{"compound": "α-cristobalite SiO2(101) with 4.9 Q³ silanols/nm²", "system": "C atom (in a molecule with no bond to the surface; bonded to 2 C; one of 2 alike) of intact adsorbed 3-hexyne, coverage 0.61 per nm²", "method": "PBEsol ΔSCF on r2SCAN+rVV10 geometries", "remark": "its lab check passed, but had no case like this", "C 1s core-electron binding energy (CEBE) from the adsorbate-free substrate's vacuum level on a scale anchored to one measured line [eV]": 290.02}